Computed values

* amorphous InGaZnO4, Zn atom (bonded to 4 O; 3.85 Å from the defect) at an O vacancy holding two H (charge 0; as two H on metals; the missing O was bonded to 2 In, 1 Ga and 1 Zn; nearest metals In at 2.1 Å, Zn at 2.2 Å, Ga at 2.3 Å, In at 2.6 Å and Zn at 3.0 Å): HSE06 on r2SCAN geometries (remark: such values missed their lab check; a learned potential made the glass; the sign means little, as η is near 1) electric quadrupole interaction constant C_Q(⁶⁷Zn) -23.2 MHz